Simulation summary

crystal  symmetry  functional  remark  result
CuPSe  Pnma  r2SCAN with spin–orbit coupling  The undoped crystal's own electrons and holes change the coefficient by 10 μV/K or more up to 10²¹ per cm³ at 300 K, up to 10²¹ at 600 K and up to 10²¹ at 900 K, and the second set's often at heavier doping and lower temperature too. Those values, of which some even have their sign reversed, hang on the overlap, and on giving electrons and holes the same relaxation time. r2SCAN can close a real gap  undoped Seebeck coefficient at 300 K in the density-of-states scattering model -13 uV/K; undoped Seebeck coefficient at 600 K in the density-of-states scattering model -37 uV/K; undoped Seebeck coefficient at 900 K in the density-of-states scattering model -64 uV/K
strontium hydride chloride  P4/nmm  r2SCAN meta-GGA  -  mean vibrational wavenumber of the Sr sublattice 118 1/cm; mean vibrational wavenumber of the H sublattice 880 1/cm; mean vibrational wavenumber of the Cl sublattice 149 1/cm